Simulation summary

compound	space group	case	method	remark	net magnetic moment [μB/atom]
CrWTiHf2N5	Imm2	-	DFT (PBEsol)	-	0.18
Pt2Pd3Ni3	Pmmm	-	vdW-DF-cx	-	0.43
trigonal Fe7GaAl4	#164	-	DFT (PBEsol)	-	1.05
tetragonal MgMn4Se2Te3	#119	spins alternating (110) planes	DFT (PBEsol)	-	0.00
hexagonal CrSn2	#180	+1.5% biaxial strain in the (0001) plane	hybrid DFT (HSE06)	-	1.20
tetragonal Pt2Ni2CoRu3	#107	-	DFT (r2SCAN)	-	0.37
cubic Mn2CoMg	#216	-	hybrid DFT (HSE06)	not the ground state	2.54
tetragonal Ru2Ir9Co	#123	-1% biaxial strain in the (100) plane	DFT (r2SCAN)	doubtful	0.17